Calculated properties

crystal, symmetry, system, theory, work function φ [eV]
Sc2NiIn2Sn4, Cmmm, "(100) surface, 6.3 Å film", r2SCAN, 4.15